First-principles data

1. Ti2SnGeO8 [Cmmm]: DFT (r2SCAN) computed smallest direct gap 1.957 eV
2. Mo2RhNi [P4/mmm]: DFT-PBEsol DOS near E_F (about ±0.2 eV) 0.841 states/eV per atom, average v_F 3.588 10⁵ m/s, G_H 125.9 GPa, Young's modulus (Voigt–Reuss–Hill average) 328.2 GPa, C11 365.2 GPa, C12 256.6 GPa
3. Ag3Cd [Pm-3m], on the lattice of Ag3In: DFT (r2SCAN) (remark: without LO-TO splitting) maximum zone-center phonon frequency (no LO-TO splitting) 142 cm-1
4. K2CaIBr3 [Cm], +1% uniaxial strain along [010]: MACE-MPA-0 (machine-learned potential) average volume per atom 36.8 Å^3/atom
5. RuRh2Pt [P4/mmm]: SCAN DOS near E_F (about ±0.2 eV) 0.905 states/eV per atom, average v_F 5.436 10⁵ m/s
6. Rh8CuAu [P4/m]: hybrid DFT (HSE06) formation energy from the elements 0.09 eV per atom
7. MnGa2S4 [I-4], +1.5% biaxial strain in the (001) plane: DFT (r2SCAN) magnetic moment 0.71 Bohr magnetons per atom
8. In2GaAlSb4 [R3m]: DFT-PBEsol (remark: without LO-TO splitting) maximum zone-center phonon frequency (no LO-TO splitting) 309 cm-1
9. Mg4Al [Immm]: DFT (LDA) formation energy from the elements 0.01 eV per atom
10. CdSe [R3m]: DFT (r2SCAN) (remark: doubtful) average ε_∞ 6.431, orientationally averaged refractive index in the long-wavelength limit 2.536 [expt.: CdSe (P63mc): electronic permittivity = 6, refractive index = 2.64]
11. B20 PtAl, +2.4% uniaxial strain along [111]: hybrid DFT (HSE06) (remark: without LO-TO splitting) maximum zone-center phonon frequency (no LO-TO splitting) 345 cm-1
12. Hf3TaN [Pm-3m]: AM05 computed band gap 0.00 eV
13. CuAl2-type Ta2Ni [I4/mcm], on the lattice of Ta2Si: DFT-PBEsol DOS near E_F (about ±0.2 eV) 1.104 states/eV per atom
14. Nb3SeTe8 [C2/m], +3.38% shear strain between [100] and [010]: rVV10 (remark: without LO-TO splitting) maximum zone-center phonon frequency (no LO-TO splitting) 223 cm-1
15. CsTiO6Cl [P312], +1.2% biaxial strain in the (0001) plane: DFT-PBEsol lowest q = 0 optical phonon frequency ν_opt (minus sign if imaginary) 33.09 cm-1
16. Pd3S2 [R32]: DFT (r2SCAN) ρ(300 K) 33.7 μΩ-cm
17. SrZn2Al2 [P4/mmm]: optPBE-vdW (remark: without LO-TO splitting) maximum zone-center phonon frequency (no LO-TO splitting) 259 cm-1
18. TiHfCr4 [F-43m]: DFT-PBEsol DOS near E_F (about ±0.2 eV) 0.566 states/eV per atom, G_H 73.28 GPa, Young's modulus (Voigt–Reuss–Hill average) 196.9 GPa, C11 300.6 GPa, C12 164.3 GPa, C44 76.93 GPa
19. NaBi2TaO6 [R3], +3% biaxial strain in the (10-10) plane: DFT-PBEsol static dielectric constant 27.6
20. Sn2TeSe6 [P-31m]: PBEsol+D3(BJ) formation energy from the elements -0.26 eV per atom
21. Rb2LuScS4 [P-3m1]: DFT-PBEsol static dielectric constant 13.3
22. CdZnSSe [R3m]: PET-MAD-S 1.6 (machine-learned potential) average volume per atom 24.0 Å^3/atom
23. In2S [C2/m]: DFT-PBEsol S-site bond length averaged over the 5 nearest neighbours 2.736 Å
24. Sc2AgCu [Cmcm]: hybrid DFT (HSE06) computed band gap 0.00 eV
25. NiC2N2SeS [Cm]: r2SCAN+rVV10 max. atomic spin moment m_s 1.465 Bohr magnetons
26. BiNbO4 [I41/amd]: MS1 hole conductivity effective mass (directional harmonic mean) 0.633 m0
27. Nb2S5 [C2/c]: DFT (r2SCAN) lowest q = 0 optical phonon frequency ν_opt (minus sign if imaginary) 79.19 cm-1
28. La3As2S [P-3m1]: DFT (r2SCAN) ρλ along the c-axis 27.53 10⁻¹⁶ Ω m²
29. Au2SiSe3 [Cmc21]: rVV10 (remark: doubtful: it relaxed to a cell whose proportions differ from the given one's by over 8%) formation energy from the elements -0.14 eV per atom
30. BaAl2Po4 [I422]: PET-MAD-S 1.6 (machine-learned potential) C44 15.91 GPa, ν (Hill average) 0.241, polycrystalline longitudinal sound velocity 2.510 km/s, polycrystalline shear wave velocity 1.465 km/s, elastic Debye temperature θ_D 143.0 K
31. Ta4W [R-3m], -3% uniaxial strain along [11-20]: EAM (force field) strain energy per atom 11.22 meV per atom, longitudinal stress in uniaxial tension (+) or compression (−) -6.687 GPa
32. Al2PBi [I-42d], +1.5% uniaxial strain along [001]: DFT (LDA) computed band gap 0.96 eV